Computed values

crystal  system  functional  remark  encounter complex energy relative to the infinitely separated molecule and glass [eV]
amorphous phase of Y₂Si₂O₇  reaction Si-O + H2O → Si-OH + H-O of one molecule with one Si-O bond, at one 1.57 Å bond picked for a low transition state, with the attacked Si bonded to 4 O, and the leaving O to 1 Si and 1 Y at an angle of 139° to the bond  rev-vdW-DF2 on r2SCAN+rVV10 geometries  not checked against measurements; a learned potential made the glass; other bonds change too; the search is unsure in glasses with a metal; includes a lasting rearrangement of the glass  -0.91
amorphous phase of CaMgSi₂O₆  reaction Ca-O + H2O → Ca-OH + H-O of one molecule with one Ca-O bond, at one 2.27 Å bond picked as typical, with the attacked Ca bonded to 6 O, and the leaving O to 1 Si and 2 Ca at angles of 117° and 135° to the bond  PBE0-D3(BJ) on r2SCAN+rVV10 geometries  not checked against measurements; a learned potential made the glass; other bonds change too; the search is unsure in glasses with a metal  -0.68
amorphous Hf2Si2O5N2  reaction Hf-N + NH3 → Hf-NH2 + H-N of one molecule with one Hf-N bond, at one 2.38 Å bond picked as typical, with the attacked Hf bonded to 4 O and 2 N, and the leaving N to 2 Si and 2 Hf at angles of 94°, 96° and 141° to the bond  r2SCAN on r2SCAN+rVV10 geometries  not checked against measurements; a learned potential made the glass; the search is unsure in glasses with a metal  0.32
a-SiCN:H (39 at.% H, Si₃₆N₂₂C₂₈H₅₄)  reaction Si-H + H2O → Si-OH + H2 of one molecule with one Si-H bond, at one 1.5 Å bond picked for a low transition state, with the attacked Si bonded to 1 H, 1 N and 2 C, and the leaving H to 1 Si  PBE0-D3(BJ) on r2SCAN+rVV10 geometries  not checked against measurements; the glass is a bond-switching model  -0.44
amorphous porous organosilicate (SiCOH) with a 2:3 molar ratio of methyl groups to silicon (Si₂₇C₁₈O₄₅H₅₄ structural model)  reaction Si-O + NH3 → Si-NH2 + H-O of one molecule with one Si-O bond, at one 1.62 Å bond picked as typical, with the attacked Si bonded to 3 O and 1 C, and the leaving O to 2 Si at an angle of 141° to the bond  r2SCAN+rVV10  not checked against measurements; the glass is a bond-switching model  -0.29
borophosphosilicate glass with three B and two P to 14 Si (modelled as Si28B6P4O75)  reaction P=O + NH3 → P(NH2)-OH of one molecule with one P=O bond, at one 1.45 Å bond picked as typical, with the attacked P bonded to O at 1.45, O at 1.57, O at 1.57 and O at 1.60 Å, and the double bond's O to 1 P  r2SCAN+rVV10  not checked against measurements; the glass is a bond-switching model; other bonds change too  0.25
amorphous SiOₓ with x = 1.75 (modelled as Si40O70)  reaction Si-Si + H2O → Si-OH + H-Si of one molecule with one Si-Si bond, at one 2.35 Å bond picked for a low product and as typical, with the attacked Si bonded to 3 O and 1 Si, and the leaving Si to 3 O and 1 Si at angles of 102°, 103° and 132° to the bond  PBE0-D3(BJ) on r2SCAN+rVV10 geometries  not checked against measurements; the glass is a bond-switching model  -0.53
non-crystalline SiC hydrogenated to 42 at.% H (cell formula Si₄₀C₄₄H₆₀)  reaction Si-H + H2 → Si-H + H2 of one molecule with one Si-H bond, at one 1.47 Å bond picked for a low transition state, with the attacked Si bonded to 1 H and 3 C, and the leaving H to 1 Si  rev-vdW-DF2 on r2SCAN+rVV10 geometries  not checked against measurements; the glass is a bond-switching model  0.02
amorphous phase of Zr₂Al₂O₇  reaction Al-O + NH3 → Al-NH2 + H-O of one molecule with one Al-O bond, at one 1.83 Å bond picked for a low transition state, with the attacked Al bonded to 5 O, and the leaving O to 2 Al and 1 Zr at angles of 111° and 127° to the bond  PBE0-D3(BJ) on r2SCAN+rVV10 geometries  not checked against measurements; a learned potential made the glass; the search is unsure in glasses with a metal  -0.43
amorphous Si₄₄N₆₂H₂₆ (a model of SiN:H at 20 at.% H concentration)  reaction Si-H + H2O → Si-OH + H2 of one molecule with one Si-H bond, at one 1.48 Å bond picked for a low product, with the attacked Si bonded to 1 H and 3 N, and the leaving H to 1 Si  PBE0-D3(BJ) on r2SCAN+rVV10 geometries  not checked against measurements; the glass is a bond-switching model  -0.67
amorphous phase of SiO₂  reaction Si-O + H2 → Si-H + H-O of one molecule with one Si-O bond, at one 1.63 Å bond picked as typical, with the attacked Si bonded to 4 O, and the leaving O to 2 Si at an angle of 142° to the bond  r2SCAN+rVV10  not checked against measurements; a learned potential made the glass  -0.12
carbon-doped oxide (SiCOH) with one CH3 per Si (amorphous Si₂₂C₂₂O₃₃H₆₆ model)  reaction Si-O + HBr → Si-Br + H-O of one molecule with one Si-O bond, at one 1.63 Å bond picked as typical, with the attacked Si bonded to 3 O and 1 C, and the leaving O to 2 Si at an angle of 130° to the bond  PBE0-D3(BJ) on r2SCAN+rVV10 geometries  not checked against measurements; the glass is a bond-switching model  -0.31
OSG (SiCOH) with one methyl group per three Si atoms (modeled as Si₃₀C₁₀O₅₅H₃₀)  reaction Si-CH3 + H2 → Si-H + CH4 of one molecule with one Si-CH3 bond, at one 1.84 Å bond picked for a low transition state, with the attacked Si bonded to 3 O and 1 C, and the leaving C to 3 H and 1 Si at angles of 109°, 110° and 115° to the bond  PBE0-D3(BJ) on r2SCAN+rVV10 geometries  not checked against measurements; the glass is a bond-switching model  -0.11
amorphous AlN  reaction Al-N + H2 → Al-H + H-N of one molecule with one Al-N bond, at one 1.79 Å bond picked for a low product, with the attacked Al bonded to 4 N, and the leaving N to 3 Al at angles of 107° and 136° to the bond  rev-vdW-DF2 on r2SCAN+rVV10 geometries  not checked against measurements; a learned potential made the glass; the search is unsure in glasses with a metal  1.23
Si₃₂P₄O₇₄ model of phosphosilicate glass with one phosphorus atom per eight silicon atoms  reaction P-O + NH3 → P-NH2 + H-O of one molecule with one P-O bond, at one 1.56 Å bond picked as typical, with the attacked P bonded to 4 O, and the leaving O to 1 P and 1 Si at an angle of 143° to the bond  r2SCAN on r2SCAN+rVV10 geometries  not checked against measurements; the glass is a bond-switching model; other bonds change too  -0.36
amorphous Si2N2O  reaction Si-O + H2 → Si-H + H-O of one molecule with one Si-O bond, at one 1.68 Å bond picked for a low product, with the attacked Si bonded to 3 O and 1 N, and the leaving O to 2 Si at an angle of 89° to the bond  rev-vdW-DF2 on r2SCAN+rVV10 geometries  not checked against measurements; a learned potential made the glass  0.34
a-SiCN:H (21 at.% H, Si₄₆N₃₂C₂₆H₂₈)  reaction Si-C + H2O → Si-OH + H-C of one molecule with one Si-C bond, at one 1.92 Å bond picked for a low transition state, with the attacked Si bonded to 1 H, 1 N and 2 C, and the leaving C to 1 H and 3 Si at angles of 97°, 112° and 133° to the bond  rev-vdW-DF2 on r2SCAN+rVV10 geometries  not checked against measurements; the glass is a bond-switching model; this glass's gap and easiest reactions may be those of defects  -0.49
BSG (Si₃₀B₈O₇₂, B:Si = 4:15)  reaction Si-O + HF → Si-F + H-O of one molecule with one Si-O bond, at one 1.62 Å bond picked for a low transition state, with the attacked Si bonded to 4 O, and the leaving O to 2 Si at an angle of 130° to the bond  r2SCAN on r2SCAN+rVV10 geometries  not checked against measurements; the glass is a bond-switching model  -0.35
Si₄₄O₆₆ model of amorphous SiOₓ with x = 1.5  reaction Si-O + H2O → Si-OH + H-O of one molecule with one Si-O bond, at one 1.65 Å bond picked for a low transition state, with the attacked Si bonded to 3 O and 1 Si, and the leaving O to 2 Si at an angle of 121° to the bond  r2SCAN on r2SCAN+rVV10 geometries  not checked against measurements; the glass is a bond-switching model  -0.34
amorphous SiOCN with 11 at.% H (Si₄₀O₄₀N₁₈C₁₀H₁₄ model)  reaction Si-C + H2 → Si-H + H-C of one molecule with one Si-C bond, at one 1.83 Å bond picked as typical, with the attacked Si bonded to 1 O, 1 N and 2 C, and the leaving C to 4 Si at angles of 105°, 107° and 117° to the bond  r2SCAN+rVV10  not checked against measurements; the glass is a bond-switching model  -0.14
amorphous SiBCN with 8 at.% H (Si₂₈B₂₄N₅₄C₈H₁₀ model)  reaction B-N + HF → B-F + H-N of one molecule with one B-N bond, at one 1.43 Å bond picked as typical, with the attacked B bonded to 3 N, and the leaving N to 3 B at angles of 111° and 123° to the bond  r2SCAN+rVV10  not checked against measurements; the glass is a bond-switching model; this glass's gap and easiest reactions may be those of defects  -0.88
amorphous phase of GeO₂  reaction Ge-O + H2 → Ge-H + H-O of one molecule with one Ge-O bond, at one 1.75 Å bond picked as typical, with the attacked Ge bonded to 4 O, and the leaving O to 2 Ge at an angle of 132° to the bond  rev-vdW-DF2 on r2SCAN+rVV10 geometries  not checked against measurements; a learned potential made the glass  -0.09
non-crystalline SiO₂ with 1 mol of OH per 6 mol of Si (simulation cell Si₃₆O₇₅H₆)  reaction Si-O + HCl → Si-Cl + H-O of one molecule with one Si-O bond, at one 1.61 Å bond picked for a low product, with the attacked Si bonded to 4 O, and the leaving O to 2 Si at an angle of 141° to the bond  rev-vdW-DF2 on r2SCAN+rVV10 geometries  not checked against measurements; the glass is a bond-switching model  -0.12
F-doped silicon oxide (SiOF) with 7 at.% F (amorphous Si₃₆F₈O₆₈ model)  reaction Si-F + HBr → Si-Br + HF of one molecule with one Si-F bond, at one 1.59 Å bond picked for a low transition state, with the attacked Si bonded to 1 F and 3 O, and the leaving F to 1 Si  rev-vdW-DF2 on r2SCAN+rVV10 geometries  not checked against measurements; the glass is a bond-switching model  -0.19
organosilicate glass (SiCOH) with 25% of the bridging O atoms replaced by CH₂ (Si₃₂C₁₆O₄₈H₃₂ supercell)  reaction Si-O + HF → Si-F + H-O of one molecule with one Si-O bond, at one 1.62 Å bond picked for a low product, with the attacked Si bonded to 4 O, and the leaving O to 2 Si at an angle of 162° to the bond  rev-vdW-DF2 on r2SCAN+rVV10 geometries  not checked against measurements; the glass is a bond-switching model  -0.30
amorphous phase of GeSe₂  reaction Se-Se + HF → Se-F + H-Se of one molecule with one Se-Se bond, at one 2.31 Å bond picked as typical, with the attacked Se bonded to 1 Se and 1 Ge, and the leaving Se to 1 Se and 1 Ge at an angle of 100° to the bond  r2SCAN+rVV10  not checked against measurements; a learned potential made the glass  -0.41
amorphous As2Se3  reaction As-As + H2O → As-OH + H-As of one molecule with one As-As bond, at one 2.57 Å bond picked as typical, with the attacked As bonded to 2 Se and 1 As, and the leaving As to 2 Se and 1 As at angles of 96° and 97° to the bond  r2SCAN+rVV10  not checked against measurements; a learned potential made the glass  -0.25